DFT results

Experimentally, GaTe (C2/m) has a band gap of 1.8 eV (0 K).
Q: What does rSCAN give for α-gallium(II) telluride?
A: The calculated energy gap is 1.31 eV.